| formula | space group | case | theory | result |
|---|---|---|---|---|
| GaSe | - | Bi substituting for Se in a sheet, 1 in 18 | r2SCAN | a-axis lattice constant 3.785 Å; thickness between the outermost atoms 5.322 Å; average of the 3 shortest interatomic distances from the doping site 2.754 Å; change in the in-plane area per atom 0.298 % |
| hexagonal V₂Cl₃Br₃ | P6̄2m | magnesium atom occupying a vanadium lattice site (Mg_V), on 1 of 6 sublattice sites | r2SCAN+D3(BJ) | a-axis lattice constant 6.318 Å; c lattice constant 6.048 Å; average of the 6 shortest interatomic distances from the doping site 2.554 Å; relative variation of the volume per atom 1.451 % |